formula  space group  case  measured  functional  remark  result
cubic Cu6SnMoS8  F-43m  at 4 GPa  Cu6SnMoS8 (hemusite) at ambient pressure: density 4.469 g/cm³ (calculated from X-ray cell)  HSE  -  lattice constant a 10.66 Å; density 4.672 g/cm³; mean distance to the nearest neighbour 2.268 Å; shortest distance from S to its first shell of neighbours 2.233 Å; longest distance from S to its first shell of neighbours 2.388 Å; change in volume -5.860 %
Pb2SnHg2Te5  R3m  -  -  SevenNet-l3i5 (machine-learned potential)  -  volume 32.4 Å³ per atom
tetragonal CdHfN2  I41/amd  -  -  PET-OMat-S (machine-learned potential)  -  bulk modulus 171 GPa
Cs3AgGe4  Pmmn  -  -  r²SCAN  -  electron effective mass 0.63 electron masses
ilmenite-type MgGeO3  R-3  -1% uniaxial strain along [1-100]  -  r²SCAN  doubtful  hole mass (harmonic mean over directions) 1.664 m_e
trigonal KAg3HgC6N6  P312  -  -  evGW0@r²SCAN  -  theoretical smallest direct gap 5.131 eV
SnZnSi2O6  R3  -  -  r²SCAN+rVV10  -  formation energy -2.34 eV per atom
tetragonal MnPd  P4/mmm  -  -  EV93  not the ground state  magnetic moment 2.21 μB per atom
tetragonal Pb6Zn2TeSSe6  I4mm  -  -  HSE  -  theoretical smallest direct gap 0.503 eV
tetragonal ScAl2Ga2N5  I-4m2  +1% biaxial strain in the (001) plane  -  HSE  -  theoretical smallest direct gap 3.731 eV; energy relative to the unstrained cell 1.737 meV/atom; mean in-plane stress, positive in tension 2.421 GPa
monoclinic HfMoSn2Se8  C2/m  -2.25% biaxial strain in the (010) plane  -  r²SCAN+rVV10  -  longest distance from Mo to its first shell of neighbours 2.593 Å; strain normal to the (010) plane 1.141 %
tetragonal Ti2NbCu12  I4/m  at 5 GPa  -  r²SCAN  -  volume 12.1 Å³ per atom
tetragonal In2AgSb  P4/mmm  -  -  DFT-LDA  -  density of states within about 0.2 eV of the Fermi level 0.452 states/eV per atom; mean Fermi velocity 9.421 10⁵ m/s
hexagonal KTaSe2  P63/mmc  -  -  MACE-MPA-0 (machine-learned potential)  -  formation energy -0.90 eV per atom
monoclinic InGaAl3Sb5  Cm  +1.6% biaxial strain in the (001) plane  -  r²SCANh  -  theoretical smallest direct gap 1.293 eV
trigonal TaNb6VC4  P3m1  -  -  PET-OMAD-S (machine-learned potential)  -  volume 13.4 Å³ per atom
ZrTi4Ir  C2/m  +1.5% biaxial strain in the (001) plane  -  GGA-PBEsol  -  volume 16.9 Å³ per atom
monoclinic Pt2CuAl  P2/m  -  -  WC  -  density of states within about 0.2 eV of the Fermi level 0.501 states/eV per atom; mean Fermi velocity 4.951 10⁵ m/s
monoclinic BaSrGeAs2  P21  +0.75% biaxial strain in the (001) plane  -  r²SCAN  -  hole mass (harmonic mean over directions) 0.776 m_e; energy relative to the unstrained cell 0.806 meV/atom; mean in-plane stress, positive in tension 0.643 GPa
orthorhombic NbRuIrCu  Pmmm  +1.2% biaxial strain in the (001) plane  -  optB88-vdW  -  volume 14.7 Å³ per atom
tetragonal Sc5Rh4Cu  P4/mmm  -  -  SG4  -  density of states within about 0.2 eV of the Fermi level 0.429 states/eV per atom
monoclinic Fe10SnPb  C2/m  -  -  GGA-PBEsol  -  density of states within about 0.4 eV of the Fermi level 0.889 states/eV per atom; spin polarisation near the Fermi level -8.35 %; largest spin moment on one atom 2.487 μB
Ni4Cd3Al  I4/mmm  -  -  MACE-MPA-0 (machine-learned potential)  -  lowest optical phonon at the zone centre (negative if imaginary) 73.63 cm⁻¹
tetragonal FeCoPd6  P4/mmm  -2.25% biaxial strain in the (001) plane  -  rVV10  -  theoretical band gap 0.00 eV
orthorhombic Cs4Ag2AsSb  Amm2  -  -  HSE  -  theoretical smallest direct gap 1.658 eV
TaPt2Ni  I-4m2  -  -  rev-vdW-DF2  -  volume 14.6 Å³ per atom
Sn3Se2Te  P2/m  -  -  PET-OMAD-S (machine-learned potential)  -  volume 27.9 Å³ per atom
triclinic C10H18Br2N4S2Sn  P-1  -2.4% uniaxial strain along [010]  -  r²SCAN+D3(BJ)  doubtful: the cells may differ in a second way, such as a distortion that only some of them made, so their differences needn't come from the stated change  hole mass (harmonic mean over directions) 3.505 m_e; energy relative to the unstrained cell -0.545 meV/atom
trigonal Al6N3PAs2  P3m1  -  -  DFT-LDA  -  density of states within about 0.4 eV of the Fermi level 0.076 states/eV per atom
triclinic Hf4NbVSe6Te6  P1  -  -  rVV10  doubtful  density of states within about 0.4 eV of the Fermi level 0.436 states/eV per atom; largest spin moment on one atom 1.726 μB
orthorhombic LaZn2GaAl  Imm2  -0.5% biaxial strain in the (001) plane  -  r²SCAN  -  density of states within about 0.2 eV of the Fermi level 0.273 states/eV per atom; energy relative to the unstrained cell 0.412 meV/atom; mean in-plane stress, positive in tension -0.565 GPa
ZrHf2N  P4/nmm  -  -  vdW-DF2  -  theoretical band gap 0.00 eV